Computed values

## Ga3Al2P4As [Imm2]
SevenNet-l3i5 (machine-learned potential) results
bulk modulus: 75 GPa

## Ag2CuAl2 intermetallic [C2/m]
EAM (force field) results
bulk modulus: 123 GPa

## YScInN3 [P3m1]
PET-OMAD-S (machine-learned potential) results
bulk modulus: 176 GPa

## zirconium titanium niobium nitride ZrTiNbN3 [Imm2]
SevenNet-0 (machine-learned potential) results
bulk modulus: 282 GPa

## Ga3PAsSb [Imm2]
PET-OMAD-S (machine-learned potential) results
bulk modulus: 63 GPa

## Li4Ag8Zn3Ga intermetallic [Pm-3m]
SevenNet-0 (machine-learned potential) results
bulk modulus: 69 GPa

## indium gallium aluminum antimonide In2GaAlSb4 [P-4m2]
DFT-PBEsol results
bulk modulus: 46 GPa

## tungsten carbide W6C5 [C2/m]
PET-OMat-S (machine-learned potential) results
bulk modulus: 349 GPa

## ScGa2Al3N6 [C2/m]
PET-OMat-S (machine-learned potential) results
bulk modulus: 219 GPa

## Sr2ZrSnO6 [C2/m]
rigid-ion Morse (force field) results
bulk modulus: 156 GPa

## Sn3PbGe4Si4 [P1]
PET-MAD-S 1.6 (machine-learned potential) results
bulk modulus: 58 GPa

## tantalum niobium carbide TaNbC [P3m1]
DFT-PBEsol results
bulk modulus: 254 GPa

## ordered Hf2.5Zr0.5N2 [Pm]
PET-MAD-S 1.6 (machine-learned potential) results
bulk modulus: 182 GPa

## Al3GaN4 [Pm]
DFT-PBE results
bulk modulus: 189 GPa

## cobalt copper germanide CoCuGe2 [Pmn21]
DFT-PBEsol results
bulk modulus: 141 GPa

## tantalum tungsten nitride Ta3WN4 [Imm2]
MACE-MPA-0 (machine-learned potential) results
bulk modulus: 355 GPa

## Bi4Se3SCl4 [Pm]
MACE-MPA-0+D3(BJ) (machine-learned potential) results
bulk modulus: 26 GPa

## CoCuAl2 intermetallic [Cmmm]
DFT (LDA) results
bulk modulus: 145 GPa

## Sr4Li4Al3Sn [P3m1]
SevenNet-l3i5 (machine-learned potential) results
bulk modulus: 23 GPa

## lithium magnesium cobalt phosphide LiMgCo12P8 [P-6m2]
PET-OMat-S (machine-learned potential) results
bulk modulus: 194 GPa

## yttrium scandium indium nitride YSc2In2N5 [I4mm]
DFT-PBE results
bulk modulus: 169 GPa

## TiSiC2 [P63mc]
PET-OMAD-S (machine-learned potential) results
bulk modulus: 179 GPa

## CaIrS3 [Cmcm]
SevenNet-l3i5 (machine-learned potential) results
bulk modulus: 86 GPa

## palladium platinum silicide PdPtSi2 [Pmn21]
MACE-MPA-0 (machine-learned potential) results
bulk modulus: 165 GPa